DFT results

La(111)/fluorite-structured CaF₂(110) interface by r2SCAN+rVV10 (remark: this method failed a lab check: a work of adhesion's change between two substrates) => ideal work of separation 0.750 J m⁻², W_adh (upper limit 2 × metal surface energy) 0.754 J m⁻², equilibrium contact angle 96.6 °
tetragonal ZrO₂(101)/tetragonal HfO₂(101) by r2SCAN+rVV10 => ideal work of separation 2.97 J m⁻², closest atomic contact across the interface 2.07 Å, interfacial dipole -0.0595 eV
Tl on amorphous Al2O3 by r2SCAN with HSE06 band edges (remark: a learned potential made the glass; doubtful) => p-type Schottky barrier height 4.59 eV
PbI₂(0001) [4H polytype]/trigonal La₂O₃(0001) by r2SCAN+rVV10 => ideal work of separation 0.247 J m⁻², closest atomic contact across the interface 3.34 Å, interfacial dipole -0.0865 eV
IrRuEr₂ (space group Fm-3m, no. 225) by r2SCAN => incompressibility 143 GPa
La0.5Bi0.5ScO3/K0.5Na0.5SbO3 on GdScO3(001) by a dielectric-dependent hybrid + SOC => valence-band edge of La₀.₅Bi₀.₅ScO₃ above that of K₀.₅Na₀.₅SbO₃ 1.48 eV, calculated energy gap of La₀.₅Bi₀.₅ScO₃ 3.79 eV, calculated energy gap of K₀.₅Na₀.₅SbO₃ 2.19 eV
Cs₂ZrCl₆(110)/HfSe₃(001) by r2SCAN+rVV10 with HSE06 band edges => valence-band edge of Cs₂ZrCl₆ above that of HfSe₃ -2.45 eV, conduction-band edge of Cs₂ZrCl₆ above that of HfSe₃ 1.65 eV
KZnF₃(110)/Ba₂MgWO₆(110), coincidence cell 2 by r2SCAN+rVV10 => ideal work of separation 2.22 J m⁻², closest atomic contact across the interface 2.01 Å, interfacial dipole 0.518 eV
Fd-3m TiW(100) [bcc (100)] on Fm-3m MgO(100) by r2SCAN+rVV10 => closest atomic contact across the interface 2.10 Å, interfacial dipole 2.36 eV
Sr₃SiO₅(110)/CdP₂(010) by r2SCAN+rVV10 with HSE06 band edges => valence-band edge of Sr₃SiO₅ above that of CdP₂ -1.25 eV, conduction-band edge of Sr₃SiO₅ above that of CdP₂ 2.24 eV
1L-α-In₂Se₃ (tetrahedral In down) on a Pt(110) electrode by r2SCAN+rVV10 with HSE06 band edges (remark: the sheet didn't stay whole; this method failed a lab check: a barrier's change between two contacts, against spectra) => n-type Schottky barrier height 0.114 eV, p-type Schottky barrier height 1.42 eV
NdPtAl (space group Pnma) by r2SCAN => E_form -1.1 eV per atom
Fm-3m KBr(110) on Pmn21 AgCd2GaS4(100) by r2SCAN+rVV10 with HSE06 band edges => valence-band edge of KBr above that of AgCd₂GaS₄ -1.48 eV, conduction-band edge of KBr above that of AgCd₂GaS₄ 1.81 eV
RhSi/GaP(100) by r2SCAN with HSE06 band edges (remark: this method failed a lab check: a barrier's change between two contacts on one III–V crystal; this method failed a lab check: a barrier's change between two nitrides or other such compounds on Si or Ge) => n-type Schottky barrier height 1.32 eV, p-type Schottky barrier height 0.917 eV
tetragonal ZrO₂(101)/SiC(111)B [F-43m], coincidence cell 2 by r2SCAN+rVV10 => ideal work of separation 2.22 J m⁻², closest atomic contact across the interface 1.48 Å, interfacial dipole -1.38 eV
hexagonal GaN(10-10)/NdBO₃(101) by r2SCAN+rVV10 => ideal work of separation 1.17 J m⁻², closest atomic contact across the interface 1.93 Å, interfacial dipole 1.13 eV